Crystal & Space group & Theory & Magnetic moment [μ_B/atom] \\
\hline
ScMnNi4 & F-43m & rMS-RPBEl & 0.91 \\
Pt10NiPd & P2/m, #10 & hybrid DFT (HSE06) & 0.34 \\